According to PBE, a neutral Nb-on-Ta antisite defect (Nb_Ta) in trigonal NNbTa (P31m) (27-atom cell) has a density of states within about 0.4 eV of the Fermi level of 0.405 states/eV per atom. At the LAK level, C-site N (N_C) (site 1 of 2) in orthorhombic C3Hf2Ti (Immm) (16.7% N) shows a density of states within about 0.4 eV of the Fermi level of 0.148 states/eV per atom.